{"formula": "SrCrVO5", "sg": "C2/c", "xc": "r²SCAN+U shifted to the HSE06 gap", "calculated optical absorption onset relative to E_g [eV]": 0.40, "absorption threshold for vertical transitions at α = 10 μm⁻¹ [eV]": 4.15, "α_dir(589 nm) [per μm]": 0.00, "ideal solar cell efficiency η (thickness L = 0.5 μm, direct absorption) [%]": 9.9}
{"formula": "Sr2Rh4Ga3Sn", "sg": "P-4m2", "xc": "r2SCAN", "maximum ρλ over the transport axes [×10⁻¹⁶ Ω m²]": 32.5}
{"formula": "Na2TiSnF8", "sg": "Cmmm", "xc": "r2SCAN", "Ti NQCC (absolute value) [MHz]": 11.1, "highest ν_NQR(Ti) [MHz]": 2.23, "tin electric field gradient (V_zz) [×10²¹ V/m²]": -23.4, "η_Q(Sn)": 0.30}
{"formula": "ScAl7N8", "sg": "Cm", "xc": "r2SCAN", "CBM effective mass [m₀]": 0.32}
{"formula": "Zr3PdZn3", "sg": "Imm2", "xc": "r2SCAN", "unscreened plasma frequency [eV]": 2.76, "Fermi-surface rms average of v_F [×10⁵ m/s]": 2.68, "ρ·λ [×10⁻¹⁶ Ω m²]": 18.9, "plasma frequency along the direction where it is lowest [eV]": 1.77, "Drude plasma energy (maximum over directions) [eV]": 3.18, "product of bulk resistivity and mean free path (ρ_0λ) along the optimal axis [×10⁻¹⁶ Ω m²]": 14.6}
{"formula": "MnNi4Rh", "sg": "C2/m", "xc": "r2SCAN", "Ni–Ni nearest-neighbor distance [Å]": 2.46, "shortest Mn–Ni distance [Å]": 2.52, "shortest Ni–Rh distance [Å]": 2.53}
{"formula": "silver(II) oxide (AgO)", "sg": "P42/mmc", "xc": "r2SCAN", "hyperbolic window width [eV]": 0.01, "absorptive part ε_2 of the interband dielectric function averaged from 800 to 2500 nm": 14}
{"formula": "V2Mn3CoGa2", "sg": "R3m", "xc": "r2SCAN", "magnetic moment per atom [Bohr magnetons per atom]": 0.96}
{"formula": "BaInSn4", "sg": "F-43m", "xc": "r2SCAN", "Sn–Sn nearest-neighbor distance [Å]": 3.16, "shortest Ba–Sn distance [Å]": 3.73, "shortest In–Sn distance [Å]": 3.74}
{"formula": "Ca2ZnIn", "sg": "P4/mmm", "xc": "r2SCAN", "enthalpy of formation [eV atom⁻¹]": -0.41}
{"formula": "Rb5KTe3", "sg": "C2/c", "xc": "r²SCAN+rVV10", "occupation n_5p per Te atom": 5.4, "DOS-weighted average of E − E_VBM over occupied Te 5p states [eV]": -0.26}
{"formula": "C8H12ClNO6", "sg": "P-1", "xc": "r²SCAN+rVV10", "Cl NQCC (absolute value) [MHz]": 1.63, "highest ν_NQR(Cl) [MHz]": 0.865}
{"formula": "Y8Pd2Pt", "sg": "C2/m", "xc": "r2SCAN", "N_4d(E_F) of Y in states/(eV·Y atom)": 0.92, "N_4d(E_F) of Pd in states/(eV·Pd atom)": 0.16, "N_5d(E_F) of Pt in states/(eV·Pt atom)": 0.22}
{"formula": "La6AuZn", "sg": "I4/mmm", "xc": "r2SCAN", "mean Bader charge on lanthanum atoms [e]": 0.49, "mean Bader charge on gold atoms [e]": -1.76, "mean Bader charge on zinc atoms [e]": -1.19}
{"formula": "Rb3ZnSn4", "sg": "Pmmn", "case": "119Sn Mössbauer spectroscopy", "xc": "r2SCAN", "average Mössbauer isomer shift (IS) referenced to CaSnO3 or SnO2 [mm/s]": 2.33}
{"formula": "V3Zn3C", "sg": "Fd-3m", "xc": "r2SCAN", "imaginary part of the interband dielectric function at 3 eV": 19, "imaginary part of the interband dielectric function at 5 eV": 11}
{"formula": "Pd5AuIn2", "sg": "I4/mmm", "xc": "r2SCAN", "mean atomic volume [Å³/atom]": 16.3}
{"formula": "Co2GaGe2", "sg": "P-3m1", "xc": "r2SCAN", "enthalpy of formation [eV atom⁻¹]": -0.07}
{"formula": "Na2UPuS4", "sg": "P2/m", "xc": "r2SCAN", "site-resolved magnetic moment (U) [μB]": 2.47, "site-resolved magnetic moment (Pu) [μB]": 4.86}
{"formula": "ScCu5Ga2", "sg": "P4/mmm", "xc": "r2SCAN", "occupation n_4p per Ga atom": 3.0, "DOS-weighted average of E − E_F over occupied Ga 4p states [eV]": -3.41}
{"formula": "Sr2ScRuO6", "sg": "C2/m", "xc": "r2SCAN", "enthalpy of formation [eV atom⁻¹]": -2.77}
{"formula": "V2Pd8In", "sg": "C2/m", "xc": "r2SCAN", "N_3d(E_F) of V in states/(eV·V atom)": 1.76, "N_4d(E_F) of Pd in states/(eV·Pd atom)": 0.40, "N_5s(E_F) of In in states/(eV·In atom)": 0.099, "N_5p(E_F) of In in states/(eV·In atom)": 0.30}
{"formula": "K4P4O8N4H4·4H2O", "sg": "P21/c", "xc": "r2SCAN", "effective mass of holes in the a direction [m₀]": 16}
{"formula": "C8H12Cu2O8P2", "sg": "P21/c", "xc": "r²SCAN+rVV10", "N_V (300 K) [cm^-3]": 1.1e+20, "spacing between the uppermost valence band and the next one of like spin [eV]": 0.15, "energy separation between the spin-up and spin-down valence-band maxima [eV]": 0.05}